compound & symmetry & functional & result \\
\hline
Mg4CdTe5 & I-4 & HSEsol & cell volume per atom 33 Å3/atom \\
Mn$_5$FeOsIr$_3$ & No. 109 & DFT-r2SCAN & calculated energy band gap 0.0 eV \\
Na$_6$BeO$_4$ & No. 186 & DFT-HSE06 & calculated energy band gap 3.6 eV \\
FeGa$_4$N$_5$ & No. 5 & DFT-r2SCAN & net magnetic moment μ 0.0 μB per atom \\